First-principles data

Crystal	Space group	Method	Transparency bandwidth above the lowest plasmon energy [eV]	Hyperbolic bandwidth [eV]	Chroma C*	Lightness in CIE L*a*b* colour space	a*	Color coordinate b*
Pd₂InAl	Fm3̄m, #225	r2SCAN	0.00	0.00	36	67	36	1
NaCa3Cu2O6	Cm	r²SCAN+rVV10	0.00	1.68	16	55	3	15
Li₂AuIn	F4̄3m, #216	r2SCAN	0.00	0.00	17	94	-5	16
NaCu6Se4	R-3m	r²SCAN+rVV10	0.00	0.10	11	62	-1	11
MgBiSb₂	P4/mmm, #123	r²SCAN+rVV10	0.00	0.00	2	97	0.00	2
CaY₂Te₃	C2/m, #12	r²SCAN+rVV10	0.00	0.00	16	39	9	-13
PdBr2F	Immm	r2SCAN	3.59	0.88	4	74	-4	2
Li₂BC	R3̄m, #166	r²SCAN+rVV10	0.00	0.72	48	60	43	21
Sr2CuO3	Immm	r2SCAN	0.82	1.75	28	46	26	9
AgIBr	P1̄, #2	r2SCAN	1.51	1.74	22	70	-2	21
Lu₂PBr₂	P3̄m1, #164	r²SCAN+rVV10	0.85	1.40	24	45	1	-24
SrSbSeF	P4/nmm	r2SCAN	0.00	1.80	21	64	21	5